Simulation summary

formula & symmetry & system & measured & theory & remark & result \\
\hline
SnSi4C5 & Imm2 & - & - & mBJ & doubtful & directional harmonic mean hole mass ⟨1/m_h*⟩⁻¹ 0.641 m0 \\
TiSO5 & Pnma & - & - & r²SCAN & doubtful & directional harmonic mean hole mass ⟨1/m_h*⟩⁻¹ 1.541 m0 \\
ordered AlSe0.5S0.5 & P-6m2 & +4.5% biaxial strain parallel to (0001) & - & r2SCAN+D4 & - & directional harmonic mean hole mass ⟨1/m_h*⟩⁻¹ 0.509 m0 \\
Sc3GaO6 & R3 & -2% biaxial strain parallel to (0001) & - & r²SCAN & - & directional harmonic mean hole mass ⟨1/m_h*⟩⁻¹ 2.373 m0; energy relative to the unstrained structure 11.58 meV atom⁻¹; mean in-plane normal stress in the tension-positive convention -8.094 GPa \\
ordered Ge0.5Si0.5O2 & Cmmm & -1% biaxial strain parallel to (001) & - & LDA & - & directional harmonic mean hole mass ⟨1/m_h*⟩⁻¹ 1.219 m0; energy relative to the unstrained structure 2.653 meV atom⁻¹; mean in-plane normal stress in the tension-positive convention -5.093 GPa \\
BaCaSn2O6 & Pm & - & - & RPBE & doubtful & directional harmonic mean hole mass ⟨1/m_h*⟩⁻¹ 1.157 m0 \\
VAlO4 & P6_3mc & - & - & PBE & doubtful & directional harmonic mean hole mass ⟨1/m_h*⟩⁻¹ 2.043 m0 \\
14H-SiC & P3m1 & +3% biaxial strain parallel to (10-10) & unstrained SiC (6H, P63mc): hole mass 1 m_e & GFN1-xTB (tight binding) & - & directional harmonic mean hole mass ⟨1/m_h*⟩⁻¹ 1.031 m0; energy relative to the unstrained structure 27.36 meV atom⁻¹; mean in-plane normal stress in the tension-positive convention 12.45 GPa \\
ZrGeO4 & Cmmm & - & - & LDA & - & directional harmonic mean hole mass ⟨1/m_h*⟩⁻¹ 1.693 m0 \\
Al2BiScO6 & P4/mmm & - & - & LDA & doubtful & directional harmonic mean hole mass ⟨1/m_h*⟩⁻¹ 0.993 m0 \\
Zn4GeSiO8 & I-4 & - & - & PBE & doubtful & directional harmonic mean hole mass ⟨1/m_h*⟩⁻¹ 2.757 m0 \\
ZrAl2SrO6 & P4/mmm & 2 GPa & - & PBEsol & - & directional harmonic mean hole mass ⟨1/m_h*⟩⁻¹ 0.787 m0 \\
MoZrNa2O6 & R3 & - & - & PBEsol & doubtful & directional harmonic mean hole mass ⟨1/m_h*⟩⁻¹ 3.880 m0 \\
ordered Mg0.375Zn0.625O & Imm2 & +0.75% biaxial strain parallel to (010) & - & PBE & - & directional harmonic mean hole mass ⟨1/m_h*⟩⁻¹ 0.883 m0; energy relative to the unstrained structure 0.823 meV atom⁻¹; mean in-plane normal stress in the tension-positive convention 1.487 GPa \\
ordered Hg0.5Zn0.5S & P3m1 & - & - & r²SCAN & - & directional harmonic mean hole mass ⟨1/m_h*⟩⁻¹ 0.243 m0 \\
H2CdGeO4 & Pm & - & - & r²SCAN & - & directional harmonic mean hole mass ⟨1/m_h*⟩⁻¹ 1.553 m0 \\